Calculated properties

[HSE06+BSE] sodium copper selenide NaCuSe (Cmme), -2% biaxial strain in the (001) plane: median energy of the optical transitions = 4.728 eV
[HSE06+BSE] PbHgSe2 (Pmc21): median energy of the optical transitions = 3.694 eV
[DFT-r2SCAN] CdGeP2 chalcopyrite, +2.4% biaxial strain in the (110) plane, other dimensions held: median energy of the optical transitions = 3.824 eV, energy relative to the unstrained cell = 13.11 meV/atom, mean in-plane stress, positive in tension = 3.787 GPa
[SCAN+rVV10] CuCNSe (P63mc): median energy of the optical transitions = 5.417 eV